{"formula": "HfO2:Mg (3.12 cat%) in the monoclinic P21/c phase with compensating V_O on 1.56% of sites", "case": "in-plane lattice fixed to the polar phase's (001) plane at 0% biaxial strain, most stable orientation of this phase, one Hf31MgO63 special quasirandom structure", "xc": "r²SCAN+rVV10", "average effective coordination number of Mg": 5.8, "d_mean(Mg), bond length [Å]": 2.116, "average effective coordination number of Hf": 6.7, "d_mean(Hf), bond length [Å]": 2.121, "average effective coordination number of O": 3.4, "d_mean(O), bond length [Å]": 2.122}
{"formula": "ZrO2 in the tetragonal P42/nmc structure with Mg replacing 3.12% of the cations, charge-balanced by vacancies on 1.56% of the O sites", "case": "in-plane lattice fixed to the polar phase's (111) plane at +3% biaxial strain, most stable orientation of this phase, one Zr31MgO63 special quasirandom structure", "xc": "r²SCAN+rVV10", "remark": "the tetragonal cell is distorted, and is tetragonal only on average", "average effective coordination number of Mg": 4.7, "d_mean(Mg), bond length [Å]": 2.035, "average effective coordination number of Zr": 6.4, "d_mean(Zr), bond length [Å]": 2.145, "average effective coordination number of O": 3.3, "d_mean(O), bond length [Å]": 2.143}
{"formula": "Mg:Hf0.5Zr0.5O2 in the antipolar Pbca phase, 3.12 cation% Mg, with compensating V_O on 1.56% of O sites", "case": "in-plane lattice fixed to the polar phase's (111) plane at -1% biaxial strain, most stable orientation of this phase, one Zr16Hf15MgO63 special quasirandom structure", "xc": "r²SCAN+rVV10", "average effective coordination number of Mg": 5.9, "d_mean(Mg), bond length [Å]": 2.120, "average effective coordination number of Hf": 6.7, "d_mean(Hf), bond length [Å]": 2.123, "average effective coordination number of Zr": 6.8, "d_mean(Zr), bond length [Å]": 2.144}
{"formula": "Mg:Hf0.5Zr0.5O2 in the antipolar Pbca phase, 3.12 cation% Mg, with compensating V_O on 1.56% of O sites", "case": "0 GPa, Zr16Hf15MgO63 quasirandom supercell, single configuration", "xc": "r²SCAN+rVV10", "average effective coordination number of Mg": 5.9, "d_mean(Mg), bond length [Å]": 2.128, "average effective coordination number of Hf": 6.7, "d_mean(Hf), bond length [Å]": 2.127, "average effective coordination number of Zr": 6.8, "d_mean(Zr), bond length [Å]": 2.148}